Simulation summary

LaVON (P4/nmm) was studied in r2SCAN meta-GGA, where its net magnetic moment μ equals 0.00 μB per atom.
Within r2SCAN+rVV10, AgNpBr4 (P2/m) is found to have a net magnetic moment μ of 0.67 μB per atom.
potassium neptunium zirconium sulfide (K3Np2ZrS6) (C2/m, #12) was studied in r2SCAN+rVV10, where its net magnetic moment μ equals 0.00 μB per atom.
Within r2SCAN meta-GGA, W8Mn (I4/mmm) is found to have a net magnetic moment μ of 0.25 μB per atom.
Within r2SCAN+U+rVV10, potassium indium chromium chloride (K3InCr2Cl9) (P-3m1, #164) is found to have a net magnetic moment μ of 0.00 μB per atom.
strontium calcium germanide (Sr2CaGe2) (P4/mbm, #127) was studied in r2SCAN meta-GGA, where its net magnetic moment μ equals 0.11 μB per atom.
Within r2SCAN+U, thallium iron oxide (TlFeO3) (Pnma, #62) is found to have a net magnetic moment μ of 0.00 μB per atom.
Gd3Pt (Pnma) was studied in r2SCAN meta-GGA, where its net magnetic moment μ equals 5.95 μB per atom.